Computed values

bare RuAl (110) substrate, surface Ru atom (bonded to 6 Al and 4 Ru, and to S and O of the adsorbate; 0.1 Å above the adsorbate-free surface's top heavy atom) beside reacted SOCl2 (split into OS (on Al and Ru) and 2 × Cl (on Al and Ru)), coverage 1.00 per nm² / PBEsol ΔSCF on r²SCAN+rVV10 geometries (remark: its lab check passed, but had no case like this; other products may be lower) / E_B(Ru 3d5/2) − E_B(substrate Ru 3d5/2): 0.36 eV